First-principles data

Nb2Mo2WAl [Cm, monoclinic] was studied in r²SCAN-L (remark: doubtful: it includes the strain energy of another functional's geometry), where its energy of mixing from Mo4WAl and Nb4WAl in the C2/m structure equals -4.513 meV/atom.